compound	symmetry	functional	result
PtGeSe	R3	r²SCAN+rVV10	hole effective mass in the heaviest direction 0.38 m0; energy separation between the highest and second-highest valence bands at the VBM k-point 0.66 eV; smallest splitting between the lowest and next conduction bands near the conduction band minimum 0.10 eV; minimum splitting between the top two valence bands near the VBM 0.28 eV; splitting between the spin-up and spin-down conduction band minima 0.00 eV; magnitude of the exchange splitting of the valence band edge 0.00 eV
Ag2GaSe2I	I-4m2	r²SCAN+rVV10	hole effective mass in the heaviest direction 0.81 m0; energy separation between the highest and second-highest valence bands at the VBM k-point 0.00 eV; smallest splitting between the lowest and next conduction bands near the conduction band minimum 1.77 eV; minimum splitting between the top two valence bands near the VBM 0.00 eV